DFT results

NbCr2C2 (R-3m), -0.75% uniaxial strain along [1-100] | SevenNet-l3i5 (machine-learned potential) | elastic strain energy 0.368 meV atom⁻¹ | uniaxial stress (tension positive) -1.499 GPa
CaLa2TiO6 (#12) | r2SCAN+D3(BJ)-ATM | volume 13.5 Å^3/atom
W3Rh2Pt (P4/mmm) | hybrid DFT (HSE06) | calculated bandgap energy 0.00 eV
Sc3Ni2Hg (P4/mmm), on the lattice of Sc3Ni2Zn | DFT (LDA) | electronic DOS in a window of about ±0.2 eV centered on the Fermi energy 0.742 states/eV per atom
Ti4AuInN2 (#187) | r2SCAN+SOC | electronic DOS in a window of about ±0.2 eV centered on the Fermi energy 0.515 states/eV per atom
NaAlBiH (#186) | PET-OMat-S (machine-learned potential) (remark: without LO-TO splitting) | highest phonon wavenumber at q = 0 (without LO–TO splitting) 1584 cm-1
SnSi2Ge2 (#8) | HSE12s | volume 23.7 Å^3/atom
Sc5SbP4 (#71) | DFT-PBEsol | ΔEf -1.40 eV atom⁻¹